| Compound | Symmetry | System | Functional | Remark | ¹⁷O quadrupole coupling constant [MHz] | Local spin population from Voronoi analysis [electrons] |
|---|---|---|---|---|---|---|
| polar orthorhombic HfO2 | Pca21, #29 | W_Hf center, charge -2, spin 1, about C1 symmetry, nucleus: O with 3 Hf at 2.02 to 2.76 Å and 1 W at 2.09 Å, 2.09 Å from the atom with the most spin | r²SCAN on HSE06 geometries | this charge is never the stable one; the electron may be partly the host's own | -2.54 | 0.071 |
| α-Al2O3 | R-3c, #167 | Ga_Al–Y_Al complex, charge -1, spin 1/2, about C1 symmetry, nucleus: O with 3 Al at 1.84 to 1.94 Å and 1 Ga at 1.94 Å, 1.94 Å from the atom with the most spin | r²SCAN on HSE06 geometries | this charge is never the stable one | 1.80 | 0.079 |